Simulation summary

1. oxidation by aqueous H2SO5 of the Si–H bond in SiGe modeled as a SiH(GeH3)2–H cluster, one-step oxidation mechanism, with 3 additional explicit waters, etchant as a preformed complex at 1 M: ωB97M-V/SMD//B3LYP-D4 (remark: this method missed its lab check; probably too high, as this functional overestimates saddles with a long O-O bond) Gibbs energy barrier ΔG‡ from separated reactants, new Si-O and H-O bonds, cleaved Si-H and O-O bonds and H transfer, 25 °C 139.3 kJ/mol
2. reaction in water in which HOCl oxidizes the Si–H bond of Si(SiH3)3–H (a molecular model of silicon), one-step oxidation, [etchant] = 1 M, 3 extra explicit H2O: DLPNO-CCSD(T)/CBS//B3LYP-D4 plus ωB97M-V/SMD solvation (remark: this method missed its lab check) Gibbs energy of the transition state relative to the separated reactants (Si-O forms, H-O forms, Si-H breaks, O-Cl breaks and H transfer, 25 °C) 137.8 kJ/mol
3. hydrolysis of the Ta–O bond in the Ta2O5 cluster model TaO(OH)2-OTaO(OH)2 by H2O in aqueous solution, extra explicit H2O: 2, medium: pure water, reaction: hydrolysis: PBE0-D3(BJ)/SMD//B3LYP-D4 (remark: this method missed its lab check; in ωB97M-V/SMD it lies below a neighboring minimum, so is no barrier from that side; includes the metal's uptake of water; the metal may hold too few waters; forms with a further bridge, which can be much lower, were left out) free energy barrier to Ta–O bond breaking measured from the isolated reactants at 25 °C -4.4 kJ/mol
4. the aqueous cleavage of the Si-Br bond of Si(SiH3)3-Br (a cluster model of silicon after a halogen's etch) by OH⁻, 2 further explicit waters, etchant at 1 mol/L, direct path with no adduct: PBE0-D3(BJ)/SMD//B3LYP-D4 (remark: this method missed its lab check; no saddle was found, so a constrained structure stands in for it) activation free energy with respect to the isolated reactants at 25 °C (Si–O formation with Si–Br scission) 40.2 kJ/mol
5. aqueous cleavage of the Ga-O bond of Ga(OH)2(H2O)-OSn(OH)3 (a cluster model of an oxide of In, Ga, Zn or Sn, such as IGZO or ITO) by acid hydrolysis with H3O⁺, hydrolysis reaction, 3 additional explicit waters, etchant concentration 1 mol/L: PBE0-D3(BJ)/SMD//B3LYP-D4 (remark: this method missed its lab check; includes the metal's uptake of water; the metal may hold too few waters; forms with a further bridge, which can be much lower, were left out) G_rel(TS) referenced to separated reactants, Ga-O bond cleavage plus H transfer, 25 °C -12.8 kJ/mol, Gibbs energy ΔG of the post-reactive complex relative to the reactants at infinite separation (25 °C) -54.1 kJ/mol
6. HF-induced Ge-Ge bond breaking in GeH2(GeH3)-GeH3 (a germanium cluster model) in water, direct reaction in 1 M etchant without forming an adduct, 4 extra explicit solvent waters: r2SCAN-D4/SMD//B3LYP-D4 (remark: this method missed its lab check; a structure keeps a stray imaginary mode) activation free energy with respect to the isolated reactants at 25 °C (Ge–Ge scission with Ge–F formation and 4 H transfers) 147.5 kJ/mol
7. aqueous cleavage of the Hf-O bond of Hf(OH)3-OAl(OH)2(H2O) (a cluster model of doped or mixed HfO2) by water, extra explicit H2O: 3, medium: pure water, reaction: hydrolysis: ωB97M-V/SMD//B3LYP-D4 (remark: this method missed its lab check; includes the metal's uptake of water; the metal may hold too few waters; forms with a further bridge, which can be much lower, were left out) free energy barrier to Hf–O bond breaking measured from the isolated reactants at 25 °C -28.6 kJ/mol
8. aqueous cleavage of the Hf-O bond of Hf(OH)3-OY(OH)2(H2O) (a cluster model of doped or mixed HfO2) by water, extra explicit H2O: 3, medium: pure water, reaction: hydrolysis: ωB97M-V/C-PCM//B3LYP-D4 (remark: this method missed its lab check; includes the metal's uptake of water; the metal may hold too few waters; forms with a further bridge, which can be much lower, were left out) free energy barrier to Hf–O bond breaking measured from the isolated reactants at 25 °C -107.1 kJ/mol, Gibbs energy ΔG of the post-reactive complex relative to the reactants at infinite separation (25 °C) -123.4 kJ/mol
9. OH⁻ attack on a WO2(OH)-OWO2OH cluster representing WO3 with W–O bond rupture in aqueous medium, hydrolysis reaction, 4 additional explicit waters, etchant concentration 1 mol/L: LC-ωPBE-D3(BJ)/SMD//B3LYP-D4 (remark: this method missed its lab check; includes the metal's uptake of water; the metal may hold too few waters; forms with a further bridge, which can be much lower, were left out) free energy barrier to W–O bond breaking measured from the isolated reactants at 25 °C -82.7 kJ/mol, Gibbs energy ΔG of the post-reactive complex relative to the reactants at infinite separation (25 °C) -99.2 kJ/mol
10. the aqueous oxidation of the Ge-H bond of Ge(SiH3)3-H (a cluster model of SiGe) by H2SO5, 3 further explicit waters, etchant at 1 mol/L, its parts already together, one-step oxidation: ωB97M-V/C-PCM//B3LYP-D4 (remark: this method missed its lab check; probably too high, as this functional overestimates saddles with a long O-O bond) Gibbs free energy of activation relative to the separated reactants at 25 °C (Ge–O and H–O forming, Ge–H and O–O breaking, 2 H transferred) 137.4 kJ/mol